Simulation summary

Formula	System	Theory	Kinetic energy of the Al along the normal (at 6.97 fs) [eV]	Kinetic energy of the Al along the normal (at 14.47 fs) [eV]	Kinetic energy of the Al along the normal (at 21.32 fs) [eV]	Kinetic energy of the Al along the normal (at 30.89 fs) [eV]	Kinetic energy of the Al along the normal (at 41.97 fs) [eV]	Kinetic energy of the Al along the normal (at 52.51 fs) [eV]
clean Al(110) surface after addition of 6.7 O/nm²	recoil ejection of Al from the surface, Al kicked along the outward surface normal with 8.683 eV, bonded by 7 Al-Al and 4 Al-O bonds, 1.75 Å beneath the topmost atom, 0.90 nm² supercell, T = 0 K, single trajectory	r2SCAN molecular dynamics	7.70	6.63	5.08	3.75	2.80	2.19